DFT results

a-InGaZnO₄ at a low density of 5.53 g/cm³, Ga atom (bonded to 4 O at 1.83 to 1.90 Å) (the 3rd highest in coupling of 4 such), defect-free, melt-quenched sample 2 by HSE06 on r²SCAN geometries (remark: such values missed their lab check; a learned potential made the glass) -> ⁷¹Ga quadrupolar coupling constant C_Q 14.6 MHz